A nearest-neighbor Ti$_{Si}$–H$_{i}$ pair in β-silicon nitride (net spin 0 μB at charge -1 and 1 μB at charge -2) was studied in HISS (remark: from an extrapolated curve; such barriers missed their lab check, and real ones can be far lower), where its ΔE$_b$ for electron capture, q = -1 (classical, from potential energy curves along the configuration coordinate) equals 0.31 eV.

Within RPBE on rescaled r2SCAN geometries, a free-standing (112) slab, 1.37 nm thick, of Al$_3$Ti (titanium trialuminide) (I4/mmm, #139) (D022 structure, 6 atomic layers) (remark: this method missed its lab check on elements' work functions) is found to have a work function of 3.98 eV.